Simulation summary

Calculations on phosphorus incorporated on the silicon sublattice (P_Si) (next to 4 Si) in SiSn (#156) (1 in 12) with r²SCAN+rVV10 yield a density of states within about 0.4 eV of the Fermi level of 0.189 states/eV per atom.

Calculations on zinc incorporated on the aluminum sublattice (Zn_Al) in spinel-type AlFe₂O₄ (1 in 4) with GGA-PBEsol yield a density of states within about 0.4 eV of the Fermi level of 0.517 states/eV per atom, a spin polarisation near the Fermi level of -88.98 %, a net spin moment of the cell of 21 μB and a largest spin moment on one atom of 3.720 μB.

With GGA-PBEsol, we obtain for gold incorporated on the osmium sublattice (Au_Os) in A15 OsMo₃ (1 in 8) a density of states within about 0.4 eV of the Fermi level of 0.962 states/eV per atom.

Calculations on Zr₄Ge₃Sn (#156) (under +2.4% of biaxial strain in the (0001) plane (on the ordered crystal's own axes)) with GGA-PBEsol yield a density of states within about 0.4 eV of the Fermi level of 0.771 states/eV per atom.

With r²SCAN, we obtain for zirconium incorporated on the titanium sublattice (Zr_Ti) (site 4 of 4) in Ti₇CN₆ (#166) (4.76% Zr) a density of states within about 0.4 eV of the Fermi level of 0.381 states/eV per atom.

With GGA-PBEsol, we obtain for hafnium incorporated on the titanium sublattice (Hf_Ti) (site 3 of 5) in intermetallic Ti₅RuAl₁₀ (#99) (20% Hf) a density of states within about 0.4 eV of the Fermi level of 0.513 states/eV per atom.

Calculations on rubidium palladium silver fluoride (Rb₂PdAgF₆) (#139) with r²SCAN (remark: doubtful: this method may have relaxed the cell to another structure than the given one) yield a density of states within about 0.4 eV of the Fermi level of 0.259 states/eV per atom.

Calculations on Cu substituting for Co in Co (Fm-3m) (1 in 27) with GGA-PBE yield a density of states within about 0.4 eV of the Fermi level of 1.113 states/eV per atom, a spin polarisation near the Fermi level of -68.89 %, a net spin moment of the cell of 42.73 μB and a largest spin moment on one atom of 1.671 μB.

Calculations on tungsten incorporated on the hafnium sublattice (W_Hf) in rock-salt hafnium monocarbide (#225) (25% W) with RPBE yield a density of states within about 0.4 eV of the Fermi level of 0.277 states/eV per atom.

With r²SCAN, we obtain for Lu2SeS (P4/mmm) a density of states within about 0.4 eV of the Fermi level of 0.400 states/eV per atom and an energy of mixing from LuS and LuSe in the Fm-3m structure of 28.20 meV/atom.

With GGA-PBEsol, we obtain for sulfur incorporated on the nitrogen sublattice (S_N) (site 3 of 4) in tungsten molybdenum nitride (WMoN₂) (#156) (1 in 16) a density of states within about 0.4 eV of the Fermi level of 0.410 states/eV per atom.

Calculations on W₉Ge₆Si₁₁Sb (#8) with GGA-PBE yield a density of states within about 0.4 eV of the Fermi level of 0.212 states/eV per atom.

With r²SCAN, we obtain for Zr substituting for Ti in HfTi2N3 (I4/mmm) (25% Zr) a density of states within about 0.4 eV of the Fermi level of 0.362 states/eV per atom.

Calculations on a neutral vacant silver site (Vac_Ag) (site 1 of 3) in intermetallic Au₃Ag₃In₂ (#3) (32-atom cell) with r²SCAN yield a density of states within about 0.4 eV of the Fermi level of 0.278 states/eV per atom.

Calculations on hafnium incorporated on the titanium sublattice (Hf_Ti) in β-AuTi₃ (#223) (16.7% Hf) with LDA yield a density of states within about 0.4 eV of the Fermi level of 1.043 states/eV per atom.

With GGA-PBE, we obtain for a 2D sheet of SbVTe₂Se₂ a density of states within about 0.4 eV of the Fermi level of 0.502 states/eV per atom, a spin polarisation near the Fermi level of 37.82 % and a largest spin moment on one atom of 1.235 μB.

With GGA-PBEsol, we obtain for Ti3VSi2Ge2 (Pmmm) (under -1.6% of biaxial strain in the (001) plane (on the ordered crystal's own axes)) a density of states within about 0.4 eV of the Fermi level of 0.689 states/eV per atom.

With LDA, we obtain for iron incorporated on the cobalt sublattice (Fe_Co) in CoPdO₂ delafossite (14.3% Fe) a density of states within about 0.4 eV of the Fermi level of 0.411 states/eV per atom, a spin polarisation near the Fermi level of -23.70 % and a largest spin moment on one atom of 0.836 μB.

Calculations on lead incorporated on the zirconium sublattice (Pb_Zr) (3-fold site) in zirconium molybdenum nitride (ZrMoN₂) (#174) (11.1% Pb) with vdW-DF-C09 yield a density of states within about 0.4 eV of the Fermi level of 0.290 states/eV per atom.

With r²SCAN, we obtain for neutral antisite vanadium on the chromium sublattice (6-fold site) in a sheet of Cr₂VSeSTe₄ (27-atom cell) (remark: not the ground state) a density of states within about 0.4 eV of the Fermi level of 0.536 states/eV per atom, a spin polarisation near the Fermi level of 20.01 %, a net spin moment of the cell of 15.54 μB and a largest spin moment on one atom of 2.447 μB.

Calculations on Pd2Co3NiO6 (C2/m) with optB86b-vdW yield a density of states within about 0.4 eV of the Fermi level of 0.440 states/eV per atom.

Calculations on iron platinum germanide (Fe₆PtGe) (#123) with GGA-PBE yield a density of states within about 0.4 eV of the Fermi level of 0.861 states/eV per atom, a spin polarisation near the Fermi level of -35.35 % and a largest spin moment on one atom of 2.680 μB.

With GGA-PBEsol, we obtain for Ni substituting for Mn in FeMn (Pm-3m) (6.25% Ni) a density of states within about 0.4 eV of the Fermi level of 1.359 states/eV per atom, a spin polarisation near the Fermi level of 41.14 %, a net spin moment of the cell of 48.6 μB and a largest spin moment on one atom of 1.873 μB.

Calculations on thorium bismuth selenide (ThBiSe) (#129) with GGA-PBEsol yield a density of states within about 0.4 eV of the Fermi level of 0.745 states/eV per atom.